Re adatom on freestanding 1H-MoS2 (monolayer) with one Mo atom substituted by Nb | HSE06+rVV10 on r²SCAN+rVV10 geometries (remark: not checked against measurements; assumes that the spin changes freely; a lower state that displaces an atom of the sheet isn't counted) | energy barrier for passing through the monolayer from its lowest-energy site: 2.48 eV
tetragonal O3SrTi, osmium substituting for titanium (Os_Ti), net spin moment: 3 μB for charge +1, 2 μB for charge 0 | r2SCAN meta-GGA (remark: depends on the cell's size; may include a distortion of the host itself; such values missed their lab check) | Franck–Condon shift dFC in charge state +1, from the geometry of charge state 0: 0.67 eV | mean number of phonons emitted (Huang–Rhys factor) on relaxing in charge state +1 from the charge 0 geometry: 15 | effective phonon energy at charge +1, +1/0 configuration coordinate: 30 meV | Franck–Condon shift dFC in charge state 0, from the geometry of charge state +1: 0.59 eV | mean number of phonons emitted (Huang–Rhys factor) on relaxing in charge state 0 from the charge +1 geometry: 13 | effective phonon energy at charge 0, +1/0 configuration coordinate: 29 meV